| crystal | system | theory | remark | out-of-plane polar cation–anion displacement δ_z in cation plane 2 [Å] | out-of-plane polar cation–anion displacement δ_z in cation plane 3 [Å] | out-of-plane polar cation–anion displacement δ_z in cation plane 4 [Å] | out-of-plane polar cation–anion displacement δ_z in cation plane 5 [Å] | out-of-plane polar cation–anion displacement δ_z in cation plane 6 [Å] | out-of-plane polar cation–anion displacement δ_z in cation plane 7 [Å] |
|---|---|---|---|---|---|---|---|---|---|
| zero-bias junction of FE ZrO2(001) (Pca2_1) with Ti-terminated TiN(111) on both sides | 8 cation planes thick, rock-salt TiN strained to fit the film, abrupt single-domain model, polarization counted from cubic fluorite, polarized from bottom to top, with one O moved from the film's outermost layer into the electrode at the top interface, one per 80 Å², neutral cell, planes counted from the interface that the polarization points away from | r2SCAN+rVV10 | not checked against measurements; an electrode reconstructed; the defect may be spread over several sites | 0.24 | 0.26 | 0.26 | 0.26 | 0.25 | 0.22 |
| shorted FeCAP made of (001)-oriented Pca21 ZrO2 and Mo(110) electrodes | 8 cation planes thick, bcc Mo strained to fit the film, abrupt single-domain model, polarization counted from cubic fluorite, with 1/2 H added for each outermost cation at its top interface, polarized away from the top interface, planes counted from the interface that the polarization points away from | r2SCAN+rVV10 | not checked against measurements | 0.26 | 0.28 | 0.28 | 0.28 | 0.28 | 0.28 |